Computed values

Within Meep, on r2SCAN+rVV10, ScTe5 [Cmcm] is found to have a wire-grid PER at 365 nm of 21.0 dB and an optical transmission through the wire-grid polarizer (WGP) at 365 nm of 67 %.

BiFeO [P2/c] was studied in Meep, on r2SCAN+rVV10, where its wire-grid PER at 365 nm equals 16.7 dB and its optical transmission through the wire-grid polarizer (WGP) at 365 nm equals 62 %.

Within Meep, on r2SCAN with the gap of HSE06, Rb3NaRu2O8 [P-3m1] is found to have a wire-grid PER at 365 nm of 1.7 dB and an optical transmission through the wire-grid polarizer (WGP) at 365 nm of 90 %.

Within Meep, on r2SCAN+U with the gap of HSE06, V4O7 [P-1] is found to have a wire-grid PER at 365 nm of 6.6 dB and an optical transmission through the wire-grid polarizer (WGP) at 365 nm of 72 %.

Ca2MnTiO6 [P21/c] was studied in Meep, on r2SCAN+U with the gap of HSE06, where its wire-grid PER at 365 nm equals 4.2 dB and its optical transmission through the wire-grid polarizer (WGP) at 365 nm equals 90 %.

Within Meep, on r2SCAN+rVV10 with the gap of HSE06, CuZnGaSe3 [Cm] is found to have a wire-grid PER at 365 nm of 11.2 dB and an optical transmission through the wire-grid polarizer (WGP) at 365 nm of 79 %.

Within Meep, on r2SCAN, Gd4AsSe3 [R-3m] (gap: HSE06, wavelength: 365, period: 100, width: 30, height: 150) is found to have a wire-grid PER at 365 nm of 10.4 dB and an optical transmission through the wire-grid polarizer (WGP) at 365 nm of 75 %.

Sc2NiAs [Amm2] was studied in Meep, on r2SCAN, where its wire-grid PER at 365 nm equals 21.8 dB and its optical transmission through the wire-grid polarizer (WGP) at 365 nm equals 65 %.

Within Meep, on r2SCAN+rVV10, ScCuIn2 [Cmcm] is found to have a wire-grid PER at 365 nm of 35.3 dB and an optical transmission through the wire-grid polarizer (WGP) at 365 nm of 66 %.

Mn3FeGe2 [Ibam] was studied in Meep, on r2SCAN, where its wire-grid PER at 365 nm equals 24.4 dB and its optical transmission through the wire-grid polarizer (WGP) at 365 nm equals 65 %.

Within Meep, on r2SCAN, Mg2Au6Ga [P42/mnm] is found to have a wire-grid PER at 365 nm of 18.0 dB and an optical transmission through the wire-grid polarizer (WGP) at 365 nm of 63 %.

Within Meep, on r2SCAN+rVV10, Lu2AgHg [Fm-3m] is found to have a wire-grid PER at 365 nm of 21.6 dB and an optical transmission through the wire-grid polarizer (WGP) at 365 nm of 65 %.

Mn2FeTaO6 [R3] was studied in Meep, on r2SCAN+U with the gap of HSE06, where its wire-grid PER at 365 nm equals 3.7 dB and its optical transmission through the wire-grid polarizer (WGP) at 365 nm equals 85 %.

V2Si2O7 [P-1] was studied in Meep, on r2SCAN+U with the gap of HSE06, where its wire-grid PER at 365 nm equals 0.6 dB and its optical transmission through the wire-grid polarizer (WGP) at 365 nm equals 94 %.

Mn2TiS4 [Cm] was studied in Meep, on r2SCAN, where its wire-grid PER at 365 nm equals 19.7 dB and its optical transmission through the wire-grid polarizer (WGP) at 365 nm equals 69 %.

Within Meep, on PBEsol, Mg6GaGe2 [Immm] (gap: HSE06, wavelength: 365, period: 100, width: 30, height: 150) is found to have a wire-grid PER at 365 nm of 33.0 dB and an optical transmission through the wire-grid polarizer (WGP) at 365 nm of 74 %.